monoclinic ordered PbGe0.5Si0.5 (C2/m) / PET-OMAD-S (machine-learned potential) / atomic volume: 31 Å^3/atom
orthorhombic Fe2Co2PtNi intermetallic (Amm2), (010) in-plane biaxial strain of +1.2% / PET-OMat-S (machine-learned potential) / atomic volume: 12 Å^3/atom
trigonal Be3ZnS2Se2 (P3m1) / MACE-MPA-0 (machine-learned potential) / atomic volume: 18 Å^3/atom
trigonal ordered GeS1.25Se0.75 (P3m1) / PBE+D3(BJ) / atomic volume: 20 Å^3/atom
rhombohedral NaCu4Bi2 intermetallic (R-3m) / DFT-PBEsol / atomic volume: 20 Å^3/atom
tetragonal Hf2ZrSnO8 (hafnium zirconium tin oxide) (I-42m) / MACE-MPA-0+D3(BJ) (machine-learned potential) / atomic volume: 11 Å^3/atom
monoclinic ordered Sn0.5Ge0.5O2 (P2_1/c) / DFT-PBE / atomic volume: 11 Å^3/atom
orthorhombic ordered Si0.5Sn0.5 (Pmma), (100) in-plane biaxial strain of -3.6% / GFN1-xTB (tight binding) / atomic volume: 26 Å^3/atom